Simulation summary

formula & symmetry & method & V/N [Å³ per atom] \\
\hline
tetragonal Al4PAs3 & I-42m & PBE & 23 \\